Computed values

Calculations on Ba₂PtZrO₆ (Fm3̄m, no. 225) with HSE06 hybrid DFT yield a theoretical least direct gap of 3.36 eV and a theoretical band gap with spin-orbit coupling of 3.24 eV.
With G₀W₀@HSE06 with spin-orbit coupling, we obtain for Li₂PdBr₄ (Cmce, no. 64) (start: HSE06) a theoretical band gap of 2.8 eV.
With HSE06 hybrid DFT, we obtain for Y₃AlO₆ (P2₁/c, no. 14) a theoretical least direct gap of 6.53 eV.
With r2SCAN meta-GGA, we obtain for Sc₅Nb₆N₁₂ (R3̄m, no. 166) an energy of formation of -1.7 eV/atom.
With r2SCAN+D4, we obtain for a (0001)-oriented La₆(OH)₂As₅ surface (R3̄m, no. 166) a work function of 2.2 eV.
With the study of doping limits (r2SCAN+rVV10, against HSE06's band edges), we obtain for In8Al8Se7S9 (P-1) a p-type doping limit above the valence-band top of 0.59 eV, a n-type doping limit below the conduction-band bottom of 0.76 eV and a lower doping limit of 0.59 eV.
Calculations on FeCo₃Si₄ (R3, no. 146) with r2SCAN meta-GGA yield a density of 6.70 g/cm³, an energy above competing phases of 10 meV/atom, a cohesive energy of 5.12 eV/atom and a states at Fermi level of 0.23 per eV per atom.
With the study of doping limits (r2SCAN+rVV10, against HSE06's band edges), we obtain for Ba₃InAs₃ (Pnma, no. 62) a p-type doping limit above the valence-band top of 0.01 eV and a n-type doping limit below the conduction-band bottom of -0.38 eV.
With r2SCAN+rVV10, we obtain for the (001) surface of TiPd7I (P-1) a surface energy of 0.2 J/m2.
With r2SCAN meta-GGA, we obtain for LaTa2VO9 (P21) a net moment of 0.0 μB/atom.
Calculations on Zn₃Sn₂Ge₅P₆ (I4̄3m, no. 217) with r2SCAN+rVV10 yield a theoretical least direct gap of 1.08 eV.
Calculations on YAl₂BO₆ (P2₁/c, no. 14) with PBEsol, at the ground state's structure yield an estimated depth of Ce³⁺'s 5d level below the conduction band of 0.64 eV.
With r2SCAN meta-GGA, we obtain for Sr₃SnNb₈O₂₄ (P1̄, no. 2) an energy of formation of -3.0 eV/atom.
With r2SCAN with independent particles and HSE06's gap, at long wavelengths, we obtain for ordered Sr₀.₂₅Ca₀.₇₅CuN (P4̄m2, no. 115) (gap: HSE06, wavelength: 589, thickness: 500) a long-wave refractive index by independent particles of 2.84 and a long-wave birefringence by independent particles of 0.391.
With the study of a defect (r2SCAN+rVV10, against HSE06's band edges), we obtain for N incorporated on the O sublattice in BC₁₈O₂F₁₅ (P1̄, no. 2) a defect's formation energy in mid-gap, under the growth that favours it of 2.26 eV.
With r2SCAN+rVV10, we obtain for MgCdSeS (P3m1) a density of 4.05 g/cm³, an energy above competing phases of 64 meV/atom and a cohesive energy of 3.38 eV/atom.
Calculations on KY₁₄Zr₇Ni₁₄Si₁₄Cl₁₄ (P3̄, no. 147) with r2SCAN+rVV10 yield an energy of formation of -1.4 eV/atom.
Calculations on ordered Na₀.₇₅Li₀.₂₅BeSb (P3̄m1, no. 164) with HSE06+D3 yield a net moment of 0.0 μB/atom.
With r2SCAN meta-GGA, we obtain for Hf3GeSi5 (Cmcm) a density of 8.39 g/cm³, a cohesive energy of 5.69 eV/atom and a states at Fermi level of 0.21 per eV per atom.
With r2SCAN meta-GGA, we obtain for LaCo₃Ga₄ (P4/mmm, no. 123) a net moment of 0.0 μB/atom.
With r2SCAN meta-GGA, we obtain for a (100)-oriented AgAlSnSe₄ surface (I4̄, no. 82) a surface energy of 0.6 J/m2.
With r2SCAN meta-GGA, we obtain for MnAs3 (Im-3) a largest atomic moment of 3.55 μB, a magnetisation of 0.00 T, a size of the spin polarisation at Fermi level of 0.00 % and a lead of parallel spins over the best other order of -20 meV per magnetic atom.
With r2SCAN+rVV10, we obtain for NaGeSiN₃ (Cc, no. 9) a bulk modulus of 177 GPa.
Calculations on Cu3Be2Ga3Te8 (P-4) with r2SCAN+rVV10 yield a volume of 26 Å³/atom.
Calculations on NiV₂F₁₂ (R3̄, no. 148) with optB86b-vdW (remark: the magnetic order is undecided) yield a largest atomic moment of 1.66 μB, a magnetisation of 0.13 T and a lead of parallel spins over the best other order of -2 meV per magnetic atom.
With r2SCAN meta-GGA, we obtain for a (111)-oriented LiNiAu₆ surface (Fm3̄m, no. 225) an adsorption energy of whole H2 in r2SCAN of -0.43 eV.
Calculations on CuZnBeAlTe₄ (I4̄, no. 82) with r2SCAN+rVV10 yield a shear modulus of 30 GPa and a Young's modulus of 76 GPa.
Calculations on PtGe₃O₈ (P4̄2₁m, no. 113) with an optimally tuned hybrid (PBE-based, with a spin-orbit correction) yield a theoretical excess of the least direct gap over the band gap, by the optimally tuned hybrid of 0.08 eV.
With r2SCAN meta-GGA, we obtain for HfWC₂ (I4₁/amd, no. 141) a density of 14.25 g/cm³, an energy above competing phases of 199 meV/atom, a cohesive energy of 7.82 eV/atom and a states at Fermi level of 0.37 per eV per atom.
With r2SCAN+rVV10, we obtain for LaY₃Se₄ (P6₃/mmc, no. 194) a net moment of 0.0 μB/atom.
Calculations on Rb₂BaCu₄O₈ (C2/m, no. 12) with r2SCAN meta-GGA yield a shear modulus of 22 GPa and a Young's modulus of 57 GPa.
Calculations on Y₄C₅ (Pbam, no. 55) with r2SCAN+rVV10 yield a volume of 16 Å³/atom.